Simulation summary

According to LDA on r2SCAN+rVV10 geometries, V_O at the 180° domain wall parallel to (010) in the polar orthorhombic Pca2₁ phase of HfO$_2$ (with the tetragonal pattern kept and the polar layers in register, at +1% biaxial strain across the polar axis, charge +2, defect at (0.25, 0.75, 0.25) of the non-polar parent's cell, 3-fold O site, one defect per 53 Å² of wall) (remark: not checked against measurements; uncorrected for its images' field, which can attract the wall) has a magnitude of the defect energy difference between the two domains of 0.016 eV.